Simulation summary

| crystal | functional | breaking Al-F bond distance at the TS [Å] | imaginary frequency of the transition state (magnitude, rigid slab) [1/cm] | net adsorbate charge at the transition state from Bader analysis [e] | ZPE correction to the forward barrier [eV] |
|---|---|---|---|---|---|
| Al–F bond cleavage in Al(N(CH₃)₂)F* to give Al(N(CH₃)₂)* and F* on Al-terminated RuAl(100) | rev-vdW-DF2 | 3.48 | 103 | -1.43 | -0.03 |